[r²SCAN+rVV10] Rb2CdSbH (space group P21/m): energy offset between the first and second valence bands = 0.00 eV
[r²SCAN+rVV10] AcOHBr2 (space group P21/m): energy offset between the first and second valence bands = 0.02 eV
[r²SCAN+rVV10] Sr5As2P6 (space group C2/m): energy offset between the first and second valence bands = 0.19 eV
[r²SCAN+rVV10] Rb3Ac2ScS6 (space group C2/m): energy offset between the first and second valence bands = 0.00 eV
[r2SCAN] Cd2OS (space group Pnma): energy offset between the first and second valence bands = 0.00 eV
[r²SCAN+rVV10] Ag2TeSeS2 (space group Cc): energy offset between the first and second valence bands = 0.07 eV
[r²SCAN+rVV10] In2MgTe4 (space group P-42m): energy offset between the first and second valence bands = 0.00 eV
[r2SCAN] LaTaO6Te (space group P-1): energy offset between the first and second valence bands = 0.06 eV
[r2SCAN] Cu2HfTe2Se (space group C2/m): energy offset between the first and second valence bands = 0.23 eV
[r²SCAN+rVV10] cinnabar-type HgSe: energy offset between the first and second valence bands = 0.00 eV
[r2SCAN] HgCdGe2O6 (space group C2/c): energy offset between the first and second valence bands = 0.00 eV
[r²SCAN+rVV10] Pb2Cs2Cl5F (space group Amm2): energy offset between the first and second valence bands = 1.18 eV
[r²SCAN+rVV10] C4H11N9O8 (space group P-1): energy offset between the first and second valence bands = 0.07 eV
[r2SCAN] KAcO2 (space group R-3m): energy offset between the first and second valence bands = 0.03 eV
[r²SCAN+rVV10] HgP2 (space group P63/mmc): energy offset between the first and second valence bands = 0.56 eV
[r²SCAN+rVV10] Bi3SbTe6 (space group R-3m): energy offset between the first and second valence bands = 0.82 eV
[r²SCAN+rVV10] Hg3S2 (space group Fdd2): energy offset between the first and second valence bands = 0.39 eV
[r²SCAN+rVV10] HfRb2As2S6 (space group P-3): energy offset between the first and second valence bands = 0.12 eV
[r2SCAN] CaLu2S4 (space group Pnma): energy offset between the first and second valence bands = 0.13 eV
[r2SCAN] AlCuAg2F6 (space group C2/m): energy offset between the first and second valence bands = 0.15 eV
[r²SCAN+rVV10] CaIn2Se4 (space group Cccm): energy offset between the first and second valence bands = 0.00 eV
[r2SCAN] Li4ZnH6 (space group Cc): energy offset between the first and second valence bands = 0.00 eV
[r²SCAN+rVV10] Ga2CaBa2As4 (space group C2/m): energy offset between the first and second valence bands = 0.23 eV
[r²SCAN+rVV10] C10H9Br4N3Pt (space group P21/m): energy offset between the first and second valence bands = 0.18 eV